DFT results

Formula, Space group, System, Theory, Remark, Result
RuSi, Pm3̄m, substitutional Ni on the Si site, GGA-PBEsol, not checked against measurements; it's magnetic in only some functionals, "formation energy above that of the most favorable Ni site, at the Ru-rich extreme where the formation energy of a native defect falls to zero 0.00 eV; formation energy above that of the most favorable Ni site, at the Si-rich extreme where the formation energy of a native defect falls to zero 2.45 eV; formation energy above that of the most favorable Ni site, for chemical potentials at the middle of their allowed range 0.90 eV"
CoSi, P2₁3, substitutional Ni on the Co site, RPBE, not checked against measurements, "formation energy above that of the most favorable Ni site, at the Co-rich extreme where the formation energy of a native defect falls to zero 0.37 eV; formation energy above that of the most favorable Ni site, at the Si-rich extreme where the formation energy of a native defect falls to zero 0.00 eV; formation energy above that of the most favorable Ni site, for chemical potentials at the middle of their allowed range 0.00 eV"
TiSi₂, Cmcm, nickel displaced off-center from the titanium lattice site, RPBE, not checked against measurements, "formation energy above that of the most favorable Ni site, at the Ti-rich extreme where the formation energy of a native defect falls to zero 3.03 eV; formation energy above that of the most favorable Ni site, at the Si-rich extreme where the formation energy of a native defect falls to zero 0.00 eV; formation energy above that of the most favorable Ni site, for chemical potentials at the middle of their allowed range 1.39 eV"
CuAl, C2/m, "substitutional Ni on the Al site, Al sublattice 2d, lattice parameter β = 125°", r²SCAN, not checked against measurements, "formation energy above that of the most favorable Ni site, at the Cu-rich extreme where the formation energy of a native defect falls to zero 0.71 eV; formation energy above that of the most favorable Ni site, at the Al-rich extreme where the formation energy of a native defect falls to zero 1.61 eV; formation energy above that of the most favorable Ni site, for chemical potentials at the middle of their allowed range 1.16 eV"